* MnGeI4 (C2/m): DFT-LDA G_H 11.02 GPa, polycrystalline Young's modulus (Hill) 28.07 GPa, maximum local spin moment 4.681 Bohr magnetons, VRH Poisson's ratio 0.273
* HfVNi4 (Pmmn): PET-OMat-S (machine-learned potential) G_H 59.31 GPa, polycrystalline Young's modulus (Hill) 159.7 GPa, VRH Poisson's ratio 0.346, polycrystalline longitudinal elastic wave velocity v_l 5.026 km/s, v_t (polycrystal) 2.436 km/s, Debye temperature from elastic constants 347.9 K
* Al5AsSb4 (I-4): SevenNet-0+D3(BJ) (machine-learned potential) G_H 18.48 GPa, polycrystalline Young's modulus (Hill) 50.06 GPa, single-crystal elastic constant C11 78.06 GPa, single-crystal elastic constant C12 44.34 GPa, single-crystal elastic constant C13 48.60 GPa, single-crystal elastic constant C33 75.58 GPa
* V6PtAl (Pm-3): MACE-MPA-0 (machine-learned potential) G_H 68.15 GPa, polycrystalline Young's modulus (Hill) 179.1 GPa, single-crystal elastic constant C11 262.0 GPa, single-crystal elastic constant C12 109.8 GPa, single-crystal elastic constant C44 63.32 GPa, VRH Poisson's ratio 0.314
* Li2BaCrO4 (I-42m), using the Li2SrCrO4 cell parameters: r²SCAN G_H 29.51 GPa, polycrystalline Young's modulus (Hill) 82.36 GPa, single-crystal elastic constant C11 194.2 GPa, single-crystal elastic constant C12 101.4 GPa, single-crystal elastic constant C13 96.22 GPa, single-crystal elastic constant C33 206.5 GPa
* Ti2SiMoC4 (P3m1): MACE-MPA-0 (machine-learned potential) G_H 55.54 GPa, polycrystalline Young's modulus (Hill) 148.5 GPa, single-crystal elastic constant C11 243.3 GPa, single-crystal elastic constant C12 130.1 GPa, single-crystal elastic constant C13 91.94 GPa, single-crystal elastic constant C33 253.2 GPa
* TlSbSe2 (R-3m): GGA-PBEsol G_H 23.98 GPa, polycrystalline Young's modulus (Hill) 60.96 GPa, single-crystal elastic constant C11 82.21 GPa, single-crystal elastic constant C12 22.69 GPa, single-crystal elastic constant C13 33.32 GPa, single-crystal elastic constant C33 58.21 GPa
* Au2AlGaO4 (R-3m): GGA-PBEsol G_H 66.33 GPa, polycrystalline Young's modulus (Hill) 177.6 GPa, single-crystal elastic constant C11 283.0 GPa, single-crystal elastic constant C12 102.2 GPa, single-crystal elastic constant C13 111.8 GPa
* RuFeIr6 (P4/mmm): PET-OMat-S (machine-learned potential) G_H 191.2 GPa, polycrystalline Young's modulus (Hill) 454.9 GPa, VRH Poisson's ratio 0.190, polycrystalline longitudinal elastic wave velocity v_l 5.092 km/s, v_t (polycrystal) 3.151 km/s, Debye temperature from elastic constants 428.0 K
* Hg2PbSiP4 (I-4): GGA-PBEsol G_H 30.88 GPa, polycrystalline Young's modulus (Hill) 80.50 GPa, single-crystal elastic constant C11 96.10 GPa, single-crystal elastic constant C12 54.21 GPa, single-crystal elastic constant C13 55.51 GPa, single-crystal elastic constant C33 91.95 GPa
* FrCsMnF5 (Pmmm), using the FrRbMnF5 cell parameters: GGA-PBEsol G_H 14.51 GPa, polycrystalline Young's modulus (Hill) 37.49 GPa, maximum local spin moment 3.273 Bohr magnetons, VRH Poisson's ratio 0.292, polycrystalline longitudinal elastic wave velocity v_l 3.101 km/s, v_t (polycrystal) 1.681 km/s
* Ga5PAs3Sb (Imm2): GGA-PBEsol G_H 41.41 GPa, polycrystalline Young's modulus (Hill) 103.1 GPa, VRH Poisson's ratio 0.245, hardness (Vickers, empirical estimate) 6.253 GPa, polycrystalline longitudinal elastic wave velocity v_l 4.860 km/s
* Ga6As5Sb (P3m1), using the Al6As5Sb cell parameters: r²SCAN G_H 42.82 GPa, polycrystalline Young's modulus (Hill) 105.2 GPa, single-crystal elastic constant C11 127.9 GPa, single-crystal elastic constant C12 38.51 GPa, single-crystal elastic constant C13 27.64 GPa, single-crystal elastic constant C33 137.5 GPa
* CsRb3Gd4S8 (R-3m): MACE-MPA-0 (machine-learned potential) G_H 23.73 GPa, polycrystalline Young's modulus (Hill) 59.00 GPa, single-crystal elastic constant C11 76.45 GPa, single-crystal elastic constant C12 19.93 GPa, single-crystal elastic constant C13 20.67 GPa, single-crystal elastic constant C33 69.34 GPa
* InCoS2 (P63/mmc): MACE-MPA-0 (machine-learned potential) G_H 14.52 GPa, polycrystalline Young's modulus (Hill) 39.36 GPa, single-crystal elastic constant C11 80.26 GPa, single-crystal elastic constant C12 39.34 GPa, single-crystal elastic constant C13 26.93 GPa, single-crystal elastic constant C33 66.07 GPa
* CaH2S2 (P-3m1): vdW-DF G_H 9.47 GPa, polycrystalline Young's modulus (Hill) 24.33 GPa, single-crystal elastic constant C11 39.54 GPa, single-crystal elastic constant C12 21.93 GPa, single-crystal elastic constant C13 9.51 GPa